Calculated properties

- α-germanium(II) telluride, +3% biaxial strain in the (0001) plane: HSE06@PBE calculated minimum direct energy gap 0.707 eV